Calculated properties

4H-SiC, interstitial hydrogen atom complexed with an interstitial oxygen atom (H_i–O_i), 4H polytype, charge 0, spin 1/2, about C1 symmetry, nucleus: C with 4 Si at 1.83 to 1.87 Å, 1.83 Å from the atom with the most spin | r2SCAN on HSE06 geometries (remark: this charge is never the stable one; in a test radical the isotropic part was over 25% off the all-electron value) | isotropic ¹³C hyperfine coupling a 37.4 MHz | axial ¹³C hyperfine coupling b (A∥ = a + 2b) 0.67 MHz
C (Fd-3m), F on C's site, charge -2, spin 1/2, about Cs symmetry, nucleus: C with 3 C at 1.46 to 1.48 Å, with the most spin | r2SCAN on HSE06 geometries (remark: in a test radical the isotropic part was over 25% off the all-electron value) | isotropic ¹³C hyperfine coupling a 206 MHz | axial ¹³C hyperfine coupling b (A∥ = a + 2b) 71.3 MHz